DFT results

formula & case & theory & remark & C_Q (e²qQ/h) of ⁶⁷Zn [MHz] & electric field gradient asymmetry parameter \\
\hline
amorphous InGaZnO4 & Zn atom (bonded to 4 O at 1.90 to 2.08 Å), defect-free, quenched sample 7 & r2SCAN meta-GGA & such values missed their lab check; a learned potential made the glass & 17.3 & 0.62 \\